First-principles data

decomposition of adsorbed Rh(CH2CHCH2)(CO) to adsorbed Rh(CH2CHCH2) and adsorbed CO on the Rh(211) surface by rev-vdW-DF2 (remark: this method puts whole depositions too far uphill) => reaction energy (each species adsorbed separately) -0.05 eV
reaction of surface-bound Mo(NH2)F5 with one hydrogen adatom that leaves Mo(NH2)F4 and HF adsorbed on the Mo/N-terminated (001) face of beta-phase Mo2N by RPBE//rev-vdW-DF2 (remark: this method puts whole depositions too far uphill) => reaction energy (each species adsorbed separately) -0.77 eV